Computed values

compound  space group  method  formation energy from the elements [eV/atom]
Sc6Ge5  #72  DFT-r2SCAN  -0.9
Li2BaNb2O7  #12  DFT-r2SCAN  -2.9
CePu2O6  #164  r2SCAN+U  -3.7
TiPdIn2  #63  DFT-r2SCAN  -0.3
K2U2TiSe6  C2/m  r2SCAN+rVV10  -1.5
Nb8W2Mo  #12  DFT-r2SCAN  0.0
CsPb2NpO6  #146  DFT-r2SCAN  -2.0
Rb2PaNp3O12  #2  r2SCAN+U  -3.0
Nb2Pd9Ga  P4/mmm  DFT-r2SCAN  -0.4
Ca4FeGa3O10  #14  r2SCAN+U  -2.7
Mn2FeRu  P4mm  DFT-r2SCAN  0.0
YBr  #166  r2SCAN+rVV10  -1.5
SrPt2GaSi  #129  DFT-r2SCAN  -1.0
Sr2Pd4Ge3Si  P-4m2  DFT-r2SCAN  -0.7
NaVWO6  #8  DFT-r2SCAN  -2.4
Mn3PdAl4  #47  DFT-r2SCAN  -0.4
Ti4Mn2Ga5  P2/m  DFT-r2SCAN  -0.3
Pd5InSn  #123  DFT-r2SCAN  -0.5
La2CuIn7  #99  DFT-r2SCAN  -0.4
Tl5S2I  #140  r2SCAN+rVV10  -0.5
ScFeC  #12  DFT-r2SCAN  -0.2
Sr2CmMoO6  #14  r2SCAN+U  -3.0
Ag2Cr3TaS8  #1  DFT-r2SCAN  -0.9
TbY4N5  #139  DFT-r2SCAN  -2.0
Na2SrBe2F8  R-3m  DFT-r2SCAN  -3.5
Sr2Mn(OH)6  #14  r2SCAN+U  -1.9
Sn2SiSe4  #11  r2SCAN+rVV10  -0.4
Ca2HfNbAs4  #10  DFT-r2SCAN  -1.1
BaMgZn2Ga  Imm2  DFT-r2SCAN  -0.3
RbTlPbF6  P312  DFT-r2SCAN  -2.4
Fr2Hg3Po2  #12  r2SCAN+rVV10  -0.5
Ba4AsSeI2  P2/m  r2SCAN+rVV10  -1.9